Calculated properties

| formula | space group | theory | atomic volume [A^3/atom] |
|---|---|---|---|
| SrNi4Zn8 | I4/mmm | r2SCAN meta-GGA | 14.2 |